Simulation summary

At the DFT (PBE) level, PbCaTi2O6 (space group I-42m) (remark: doubtful) shows a conduction-band effective mass of 2.67 m₀.